Formula & Space group & System & Theory & Result \\
\hline
ordered Ba₁.₅Sr₀.₅Pt₄GeSb₃ & Fmm2, no. 42 & - & DFT-r2SCAN & density of states within about 0.4 eV of the Fermi energy 0.462 states/eV per atom \\
arsenopyrite-type FeAsSe & - & (010) facet, thickness t = 14.5 Å & SevenNet-l3i5 (machine-learned potential) & surface energy 0.87 J m-2 \\
Hf₃CSb & Cmcm, no. 63 & B_{C} center, sublattice concentration 1/6 & DFT-HSE06 & substitution energy E_sub 0.59 eV \\
RbScO2 & I-42d & (110) surface, 4.2 Å film & HISS & computed VBM–CBM gap 4.34 eV \\